| compound | symmetry | system | functional | remark | result | measured |
|---|---|---|---|---|---|---|
| Ti2(OH)2C | R-3m | (0001) surface | r2SCAN+D4 | - | vacuum work function 1.94 eV | - |
| Cu3PS4 | Pmn21 | - | the study of doping limits (r2SCAN, against HSE06's band edges) | - | p-type dopability limit above the valence band edge -1.15 eV; CBM energy minus n-type Fermi-level pinning energy 1.11 eV | - |
| SmIrIn | P63mc | - | r2SCAN meta-GGA | - | ΔEf -0.63 eV atom⁻¹ | - |
| Pm2Ti2O7 | Fd-3m | - | HSE06 hybrid DFT | 4f levels left out | calculated smallest direct band-gap energy Eg,dir 4.48 eV; calculated band-gap energy (incl. SOC) 4.47 eV | - |
| orthorhombic YCoO3 | - | - | r2SCAN+U | - | ρ_calc 6.35 g/cm^3 | - |
| AlTi4Ge2AsO16 | Pmma | - | r2SCAN+rVV10 | - | ρ_calc 4.94 g/cm^3; energy above the convex hull of competing phases 15 meV atom⁻¹; E_coh per atom 6.05 eV atom⁻¹ | - |
| BaLa2ZnTe5 | I4/mcm | - | HSE06 hybrid DFT | - | ΔEf -1.58 eV atom⁻¹ | - |
| LiCaYMg3N4 | Pc | - | r2SCAN+rVV10 | - | volume 12.5 Å3/atom | - |
| Sc3RuBr4 | Pnma | (100) surface | r2SCAN+rVV10 | - | γ_surf 0.18 J/m^2 | - |
| NbGa2Al | I-4m2 | - | r2SCAN meta-GGA | - | incompressibility 139 GPa | - |
| InGa2AlO6 | C2/c | (100) surface | r2SCAN meta-GGA | - | γ_surf 1.24 J/m^2 | - |
| TeO2 | P41212 | - | HSE06 hybrid DFT | - | calculated E_gap 3.53 eV | TeO2 (amorphous): optical gap 3.79 eV (UV optical absorption) |